Simulation summary

MS1 predicts that tetragonal Ni2AuAl in No. 123 has a density of states within about 0.2 eV of the Fermi energy of 0.437 states/eV per atom and an average v_F of 5.025 10⁵ m/s.
HISS predicts that tetragonal RhPdIn2 in No. 123 (started as P4/mmm (form 1)) has a cell volume per atom of 16.7 Å^3/atom.